formula	space group	case	theory	quadrupole coupling eQVzz/h of ¹⁴N [MHz]	net spin on the atom (in its Voronoi cell) [electrons]
AlN	-	substitutional boron on the aluminum site neighboring a native nitrogen interstitial (B<sub>Al</sub>–N<sub>i</sub>), charge 0, spin 1/2, about Cs symmetry, nucleus: N with 1 B at 1.64 Å and 3 Al at 1.91 to 1.95 Å, 2.59 Å from the atom with the most spin, mean of 2 alike	r2SCAN on HSE06 geometries	1.48	0.027
wurtzite GaN	P63mc	Cr on Ga's site, charge -1, spin 2, about C3v symmetry, nucleus: N with 3 Ga at 1.89 to 1.91 Å and 1 Cr at 2.10 Å, 2.1 Å from the atom with the most spin, mean of 3 alike	r2SCAN on HSE06 geometries	-1.59	0.051